With PBEsol, we obtain for a (015)-oriented Mg₂Zr₃N₅ surface in Immm a work function of 2.78 eV.
Calculations on the (015) surface of WPt2 in Immm with r2SCAN yield a work function of 5.35 eV.
Calculations on the (100) surface of TiTe3 in P21/m with r2SCAN+D4 yield a work function of 4.54 eV.
With r2SCAN, we obtain for a (111)-oriented Sc₂TiN₃ surface in P4/nmm a work function of 2.46 eV.
With r2SCAN+rVV10, we obtain for the (011) surface of Rb5SnO3 in C2/m a work function of 2.24 eV.
With r2SCAN, we obtain for a (110)-oriented NiRh₂ surface in Immm a work function of 5.02 eV.
With r2SCAN, we obtain for a (10-1)-oriented Lu₃C₂ surface in C2/m a work function of 2.95 eV.
With r2SCAN, we obtain for the (013) surface of TiMnCo in Imma a work function of 4.09 eV.